First-principles data

compound & space group & system & theory & remark & result & observed \\
\hline
ilmenite-type MnNiO3 & R-3 & +4.5% uniaxial strain along [1-100], other dimensions held & PW91 & not the ground state & hole mass (harmonic mean over directions) 1.784 m_e; largest spin moment on one atom 2.954 μB & unstrained MnNiO3 (R-3): ordered moment = 2.2 μB (for Mn, neutron diffraction) \\
As$_4$CZr$_4$ & I4/mmm & under biaxial strain of +4.5% in the (001) plane, other dimensions fixed & PET-MAD-S 1.6 (machine-learned potential) & - & energy relative to the unstrained cell 63.50 meV/atom; mean in-plane stress, positive in tension 7.929 GPa & - \\
O$_4$TiW & Cmmm & - & GGA-PBE & - & density 7.412 g/cm³; mean distance to the nearest neighbour 1.989 Å; lattice constant a 6.676 Å; lattice constant b 6.917 Å; lattice constant c 2.869 Å; mean distance from the W site to its 6 nearest neighbours 2.010 Å & - \\
Co2Pt3PdSi3 & Amm2 & - & r2SCAN meta-GGA & - & net moment 0.3 μB/atom & - \\
MoS$_3$TeV & - & two-dimensional crystal, -1.2% in-plane biaxial strain & GGA-PBEsol & - & net moment 0.0 μB/atom & - \\
AlAuF$_4$ & Cmmm & - & PBE+D3 & - & calculated band gap 0.6 eV & - \\
SeTeZn$_2$ & R3m & under biaxial strain of -3% in the (0001) plane, other dimensions fixed & GGA-PBE & - & lowest optical phonon at the zone centre (negative if imaginary) 44.99 cm⁻¹ & - \\
CHfNTi$_3$ & Amm2 & -3% uniaxial deformation along [100], cell otherwise fixed & GGA-PBE & - & density of states within about 0.2 eV of the Fermi level 0.564 states/eV per atom & - \\
Sr2HfNbO6 & P4/mmm, no. 123 & - & GGA-PBEsol & - & density of states within about 0.2 eV of the Fermi level 0.215 states/eV per atom; shear modulus (Hill average) 89.38 GPa; Young's modulus (Hill average) 229.9 GPa; elastic constant C11 369.0 GPa; elastic constant C12 81.37 GPa; elastic constant C13 89.02 GPa & - \\
AlGa$_2$InP$_4$ & Pm & +0.5% (010) biaxial strain & CHGNet 0.3.0 (machine-learned potential) & - & energy relative to the unstrained cell 0.296 meV/atom; mean in-plane stress, positive in tension 0.395 GPa & - \\
Be & P6$_3$/mmc & pressurized to 4 GPa & GGA-PBEsol & - & lowest optical phonon at the zone centre (negative if imaginary) 484.2 cm⁻¹ & - \\
In$_2$N$_5$Sc$_3$ & I4/mmm & - & PET-OMat-S (machine-learned potential) & - & lowest optical phonon at the zone centre (negative if imaginary) 102.8 cm⁻¹ & - \\